According to PBEsol on r2SCAN+rVV10 geometries, Bi-doped rutile TiO2 with 2 Bi replacing Ti and 1 O vacancy per 8 formula units (lowest arrangement found, stress-free, space group Cm, the ideal rutile cell's axes a ≤ b) (remark: not checked against measurements) has an average Born effective charge of O along the a axis of -2.67 e, a mean Born charge of oxygen in the b direction of -2.67 e and a mean Born effective charge Z*_cc of O of -3.22 e.

At the PBEsol on r2SCAN+rVV10 geometries level, Al-doped rutile TiO2 with 2 Al replacing Ti and 1 O vacancy per 8 formula units (lowest arrangement found, (101) film at -1% biaxial strain, space group P1, the ideal rutile cell's axes) (remark: not checked against measurements) shows an average Born effective charge of O along the a axis of -2.58 e, a mean Born charge of oxygen in the b direction of -2.56 e and a mean Born effective charge Z*_cc of O of -3.02 e.

According to PBEsol on r2SCAN+rVV10 geometries, anatase TiO2 with 1 Lu for Ti and 1 interstitial H in 8 formula units (lowest arrangement found, stress-free, space group Cm, the ideal anatase cell's axes a ≤ b) (remark: not checked against measurements) has an average Born effective charge of O along the a axis of -2.91 e, a mean Born charge of oxygen in the b direction of -3.07 e, a mean Born effective charge Z*_cc of O of -2.68 e, an average Born effective charge of H along the a axis of 0.36 e, a mean Born charge of hydrogen in the b direction of 0.76 e and a mean Born effective charge Z*_cc of H of 0.39 e.

According to PBEsol on r2SCAN+rVV10 geometries, TiO2:Zr (rutile, 1 Zr_Ti in 8 f.u.) ((110) film at 0% biaxial strain, space group C2/m, the ideal rutile cell's axes a ≤ b) (remark: not checked against measurements; for one orientation of the dopants) has an average Born effective charge of O along the a axis of -3.00 e, a mean Born charge of oxygen in the b direction of -3.00 e and a mean Born effective charge Z*_cc of O of -3.67 e.

According to PBEsol on r2SCAN+rVV10 geometries, Sr3Hf2O7 in the Ruddlesden-Popper structure ((001) film at 0% biaxial strain, space group Cmc21, the ideal Ruddlesden-Popper cell's axes a ≤ b) (remark: not checked against measurements) has an average Born effective charge of O along the a axis of -2.65 e, a mean Born charge of oxygen in the b direction of -2.65 e and a mean Born effective charge Z*_cc of O of -2.61 e.

According to PBEsol on r2SCAN+rVV10 geometries, a (001) TiO2/GeO2 SL (anatase) (3 and 1 cation planes in turn, stress-free, space group P-4m2, the ideal anatase cell's axes a ≤ b) (remark: not checked against measurements) has an average Born effective charge of O along the a axis of -2.91 e, a mean Born charge of oxygen in the b direction of -2.91 e and a mean Born effective charge Z*_cc of O of -2.58 e.

At the PBEsol on r2SCAN+rVV10 geometries level, Al-doped rutile TiO2 with 2 Al replacing Ti and 1 O vacancy per 16 formula units (lowest arrangement found, (001) film at 0% biaxial strain, space group Fmm2, the ideal rutile cell's axes a ≤ b) (remark: not checked against measurements) shows an average Born effective charge of O along the a axis of -2.73 e, a mean Born charge of oxygen in the b direction of -2.73 e and a mean Born effective charge Z*_cc of O of -3.44 e.

According to PBEsol on r2SCAN+rVV10 geometries, Ca4Zr3O10 in the Ruddlesden-Popper structure (stress-free, space group P21/c, the ideal Ruddlesden-Popper cell's axes a ≤ b) (remark: not checked against measurements; the Ruddlesden-Popper cell can't hold tilts that may lower it) has an average Born effective charge of O along the a axis of -2.68 e, a mean Born charge of oxygen in the b direction of -2.68 e and a mean Born effective charge Z*_cc of O of -2.59 e.

According to PBEsol on r2SCAN+rVV10 geometries, a superlattice of alternating (110) layers of rock-salt MgO and CaO (1 and 1 cation planes in turn, stress-free, space group P4/mmm, pseudocubic axes a ≤ b) (remark: not checked against measurements) has an average Born effective charge of O along the a axis of -2.22 e, a mean Born charge of oxygen in the b direction of -2.22 e and a mean Born effective charge Z*_cc of O of -2.21 e.